Computed values

When a Ga atom (bonded to 4 O at 1.80 to 1.92 Å) in amorphous phase of InGaZnO₄ (270 K/ps quench) (sample 5, generated by quenching, no defect introduced) is calculated with r2SCAN with semicore states (remark: such values missed their lab check; a learned potential made the glass; the sign means little, as η is near 1), the ⁷¹Ga NMR quadrupolar coupling parameter C_Q is -17.4 MHz.